Computed values

Formula; Symmetry; Theory; Remark; ΔEf [eV per atom]
KLiTa2O6; R32; PBE; -; -2.6
cobalt silver silicide (CoAgSi2); Pmn21, no. 31; r²SCAN; doubtful: it includes the strain energy of another functional's geometry; 0.2
pyrite-type PtBi2; Pa-3; LAK; -; -0.2
ZrNbCN; R3m; LDA; -; -1.5